Calculated properties

* HgNiBr4 (R-3m), element: Ni: PBEsol+U+V mean U_LR 6.22 eV, linear-response inter-site V averaged over the ligands 0.12 eV, d-orbital contribution to the valence band maximum from PBEsol+U+V 0.0 %
* Li2AgFeF6 (R3), element: Fe: PBEsol+U+V mean U_LR 5.12 eV, linear-response inter-site V averaged over the ligands 1.08 eV, d-orbital contribution to the valence band maximum from PBEsol+U+V 82 %
* CrCsBr3 (C2/c), element: Cr: PBEsol+U+V mean U_LR 5.60 eV, linear-response inter-site V averaged over the ligands 0.04 eV, d-orbital contribution to the valence band maximum from PBEsol+U+V 30 %